r²SCAN+rVV10 run on a free-standing (001) film of 6 cation layers cut from polar orthorhombic (Pca21) ZrO2, polar axis c, with 1 × (OH⁻ added on the positive face and H⁺ added on the negative face) per 27 Å² cell (remark: not checked against measurements; sensitive to the arrangement of H; the k-mesh can miss a band edge) finished: E_vac − E_CBM(bulk) at the positive polar face = 2.39 eV, electron affinity of the P− face measured from the bulk EC = 2.42 eV
r²SCAN+rVV10 run on freestanding (101)-oriented Hf0.5Zr0.5O2 thin film 8 cation layers thick, cut from the ferroelectric orthorhombic Pca2_1 phase, polarization along the c axis, alternating Hf/Zr layers, per 37 Å² surface cell: 2 adsorbed H2O per side, 1 H⁺ moved from the positive to the negative side (remark: not checked against measurements; sensitive to the arrangement of H; the k-mesh can miss a band edge) finished: E_vac − E_CBM(bulk) at the positive polar face = 2.28 eV, electron affinity of the P− face measured from the bulk EC = 1.02 eV
HSE06 on r²SCAN+rVV10 geometries run on substrate-free HfO2 film 6 cation layers thick, cut parallel to the (100) plane of the antipolar Pbca crystal, indexed with a = 10.0 Å, b = 5.2 Å, c = 5.0 Å, coverage of 2 HF per 26 Å² on each surface (remark: not checked against measurements; sensitive to the arrangement of H; the k-mesh can miss a band edge) finished: depth of the bulk conduction band minimum below the mean vacuum level of the two faces = 2.87 eV
HSE06 on r²SCAN+rVV10 geometries run on isolated TiO2(001) slab of 4 cation planes built from the α-PbO2-like Pbcn phase, orientation given in the axes of a 4.5 × 5.5 × 4.9 Å cell, both faces clean (remark: not checked against measurements; the k-mesh can miss a band edge) finished: depth of the bulk conduction band minimum below the mean vacuum level of the two faces = 3.97 eV